crystal, symmetry, method, result
InSc₂Zn₂, Cmmm, DFT (r2SCAN), EFG Vzz (Sc) -1.28 ×10²¹ V/m²; asymmetry parameter of the electric field gradient at Sc 0.44; size of the Sc NMR quadrupolar coupling CQ 6.83 MHz; highest nuclear quadrupole resonance frequency of scandium 1.43 MHz; EFG Vzz (Zn) 5.16 ×10²¹ V/m²; asymmetry parameter of the electric field gradient at Zn 0.75
FeP₆Si, C2/m, DFT (r2SCAN), EFG Vzz (Fe) 1.94 ×10²¹ V/m²; asymmetry parameter of the electric field gradient at Fe 0.78; EFG Vzz (Si) -0.70 ×10²¹ V/m²; asymmetry parameter of the electric field gradient at Si 0.87
FePd, P4/nmm, DFT (r2SCAN), EFG Vzz (Fe) 1.48 ×10²¹ V/m²; asymmetry parameter of the electric field gradient at Fe 0.00; EFG Vzz (Pd) -1.55 ×10²¹ V/m²; asymmetry parameter of the electric field gradient at Pd 0.00; size of the Pd NMR quadrupolar coupling CQ 24.8 MHz; highest nuclear quadrupole resonance frequency of palladium 7.43 MHz
Cs₂Zn(SO₄)₂·6H₂O, P2₁/c, DFT (r2SCAN), EFG Vzz (Cs) 2.87 ×10²¹ V/m²; asymmetry parameter of the electric field gradient at Cs 0.99; size of the Cs NMR quadrupolar coupling CQ 0.238 MHz; highest nuclear quadrupole resonance frequency of cesium 0.046 MHz; EFG Vzz (Zn) -2.84 ×10²¹ V/m²; asymmetry parameter of the electric field gradient at Zn 0.69